monoclinic ordered Sn0.5Si0.5O2 [#3], ε_[010] = -2%, uniaxial; r²SCAN; E_strained − E_unstrained 0.834 meV atom⁻¹; uniaxial tensile stress (negative in compression) -0.646 GPa
rhombohedral InNaO2 [#166], (0001) biaxial strain, ε∥ = +2.4%, ε⊥ = 0; GGA-PBEsol; E_strained − E_unstrained 11.94 meV atom⁻¹; mean in-plane stress σ∥ (positive = tensile) 6.419 GPa
tetragonal Ga2MgGeN4 [#82], (110) biaxial strain, ε∥ = +3%, ε⊥ = 0; PET-MAD-S 1.6 (machine-learned potential); E_strained − E_unstrained 26.77 meV atom⁻¹; mean in-plane stress σ∥ (positive = tensile) 11.58 GPa
triclinic MnNaO2 [#2], (001) biaxial strain, ε∥ = -3.6%, ε⊥ = 0; GGA-PBEsol (remark: doubtful); E_strained − E_unstrained 26.64 meV atom⁻¹
tetragonal AlNi6Pd [#123], -0.8% (001) biaxial strain; EAM (force field); E_strained − E_unstrained 0.708 meV atom⁻¹; mean in-plane stress σ∥ (positive = tensile) -1.196 GPa
delta3-MoN, +0.8% (0001) biaxial strain; PET-OMat-S (machine-learned potential); E_strained − E_unstrained 2.055 meV atom⁻¹; mean in-plane stress σ∥ (positive = tensile) 4.082 GPa
orthorhombic Ga3Au [#38], +3% (001) biaxial strain; GGA-PBEsol (remark: doubtful); E_strained − E_unstrained 5.859 meV atom⁻¹
ε-InSe, -0.8% (0001) biaxial strain; RPBE+D3; E_strained − E_unstrained 0.922 meV atom⁻¹; mean in-plane stress σ∥ (positive = tensile) -0.586 GPa
triclinic ordered Ga4Sn0.5Ge0.5O8 [#2], -2% (010) biaxial strain; r²SCAN; E_strained − E_unstrained 9.087 meV atom⁻¹; mean in-plane stress σ∥ (positive = tensile) -6.265 GPa
tetragonal ordered Sn0.5Ge0.25Si0.25O2 [#82], (110) biaxial strain, ε∥ = +1.6%, ε⊥ = 0; MACE-MPA-0+D3(BJ) (machine-learned potential); E_strained − E_unstrained 6.770 meV atom⁻¹; mean in-plane stress σ∥ (positive = tensile) 6.243 GPa
monoclinic AlScO3 [#8], (100) biaxial strain, ε∥ = +2%, ε⊥ = 0; rigid-ion Morse (force field); E_strained − E_unstrained 10.65 meV atom⁻¹; mean in-plane stress σ∥ (positive = tensile) 7.249 GPa
tetragonal Nb2SrLi2O7 [#139], +3% (001) biaxial strain; MACE-MPA-0 (machine-learned potential); E_strained − E_unstrained 18.25 meV atom⁻¹; mean in-plane stress σ∥ (positive = tensile) 7.618 GPa
monoclinic VZrSe4 [#7], +1.6% (001) biaxial strain; SevenNet-l3i5 (machine-learned potential) (remark: doubtful: it relaxed to a cell whose proportions differ from the given one's by over 8%); E_strained − E_unstrained 2.779 meV atom⁻¹; mean in-plane stress σ∥ (positive = tensile) 1.201 GPa
rhombohedral ordered MgSn0.5Si0.5O3 [#146], (10-10) biaxial strain, ε∥ = +2.25%, ε⊥ = 0; MACE-MPA-0+D3(BJ) (machine-learned potential); E_strained − E_unstrained 11.41 meV atom⁻¹; mean in-plane stress σ∥ (positive = tensile) 7.555 GPa
orthorhombic Ti2ZrN3 [#71], -2% (001) biaxial strain; MACE-MPA-0 (machine-learned potential); E_strained − E_unstrained 12.07 meV atom⁻¹; mean in-plane stress σ∥ (positive = tensile) -9.413 GPa
monoclinic TiSc2SiO7 [#8], ε_[100] = +1%, uniaxial; MACE-MPA-0 (machine-learned potential); E_strained − E_unstrained 0.775 meV atom⁻¹; uniaxial tensile stress (negative in compression) 1.941 GPa